First-principles data

Zr3As [P42/n]
functional: DFT-r2SCAN
avg. Bader charge (Zr): 0.66 e
avg. Bader charge (As): -1.97 e

monoclinic Sc-Co-Al compound Sc$_{3}$CoAl [C2/m, monoclinic]
functional: DFT-r2SCAN
avg. Bader charge (Sc): 1.14 e
avg. Bader charge (Co): -2.83 e
avg. Bader charge (Al): -0.61 e

monoclinic rubidium lanthanum scandium telluride Rb$_{3}$La$_{2}$ScTe$_{6}$ [C2/m, monoclinic]
functional: r²SCAN+rVV10
avg. Bader charge (Rb): 0.78 e
avg. Bader charge (La): 1.75 e
avg. Bader charge (Sc): 1.74 e
avg. Bader charge (Te): -1.26 e

tetragonal Ti-Mn-Al compound TiMn$_{4}$Al$_{3}$ [P4/mmm, tetragonal]
functional: DFT-r2SCAN
avg. Bader charge (Ti): 1.07 e
avg. Bader charge (Mn): -0.63 e
avg. Bader charge (Al): 0.49 e